Computed values

* zinc tin oxide (ZnSnO3) (R32, No. 155), at 2.5 GPa: DFT (PBEsol) electron effective mass m* 0.19 m0
* MgZnSSe (Pmm2), -1% uniaxial strain along [001]: PBEsol+SOC electron effective mass m* 0.17 m0
* GeSi3O8 (C2), -0.5% uniaxial strain along [010]: GLLB-SC electron effective mass m* 0.68 m0
* AlB3N4 (Imm2, No. 44): PBE+D3(BJ) (remark: doubtful) electron effective mass m* 0.94 m0
* RbSnBr2I (P4/mmm): DFT (PBE) electron effective mass m* 0.08 m0
* Hg3S2Se (C2, No. 5): PBE+D3(BJ) electron effective mass m* 0.73 m0
* scandium indium nitride (ScInN2) (P4/mmm, No. 123): DFT (PBE) electron effective mass m* 0.09 m0
* GaBP2 (R3m, No. 160): DFT (PBE) electron effective mass m* 0.33 m0
* tungsten molybdenum telluride (WMo3Te8) (Pmm2, No. 25): DFT-LDA (remark: doubtful) electron effective mass m* 0.54 m0
* Hf2GeSiO8 (I-4): DFT (PBEsol) electron effective mass m* 1.11 m0
* SnSi4C5 (Imm2, No. 44), +0.5% equibiaxial strain in (001): DFT (PBEsol) (remark: doubtful) electron effective mass m* 0.29 m0
* ScBi2GaO6 (R3): DFT (PBEsol) electron effective mass m* 0.61 m0
* Mg4S2SeTe (R3m): DFT (PBEsol) electron effective mass m* 0.21 m0
* magnesium cadmium zinc oxide (MgCdZn2O4) (P3m1, No. 156): r2SCAN meta-GGA electron effective mass m* 0.20 m0
* Ga3P2N (Cc, No. 9): DFT (PBEsol) electron effective mass m* 0.12 m0
* La2GeSiO7 (Cm, No. 8), with the lattice vectors of In2GeSiO7: r2SCAN+D3(BJ)-ATM (remark: doubtful) electron effective mass m* 2.24 m0
* PbGeSiO6 (P2, No. 3): r2SCAN meta-GGA electron effective mass m* 0.67 m0
* rosiaite-type SrSb2O6, -3% uniaxial strain parallel to [0001]: DFT (PBEsol) electron effective mass m* 0.39 m0
* strontium tin sulfide (Sr2SnS4) (Ama2, No. 40), -1.2% equibiaxial strain in (010): DFT (PBEsol) electron effective mass m* 0.42 m0
* SnGeO3 (C2/m, No. 12), (001)-plane biaxial strain: +1.5%, cell clamped out of plane: r2SCAN+D3(BJ) electron effective mass m* 0.37 m0
* GeSnO4 (Cmmm, No. 65): TASK electron effective mass m* 0.23 m0
* calcite-type LuBO3: PBE+D3(BJ) electron effective mass m* 0.47 m0
* SiO2 (C2/c), -1.5% biaxial strain in the (001) plane: DFT (PBE) electron effective mass m* 0.53 m0; vs expt.: SiO2 (amorphous): electron mass 0.5 m_e (film, tunnelling effective mass, thermally grown thin oxide, Fowler-Nordheim tunnelling)
* cadmium zinc sulfide (CdZn2S3) (P3m1, No. 156), [1-100] axis strained by -3.6%, remaining dimensions unchanged: r2SCAN meta-GGA electron effective mass m* 0.19 m0